First-principles data

- BaSrCu4O6 [C2/m]: DFT (r2SCAN) energy of mixing ΔE_mix (reference states: SrCu₂O₃ and BaCu₂O₃, both in space group Cmmm) 10.83 meV atom⁻¹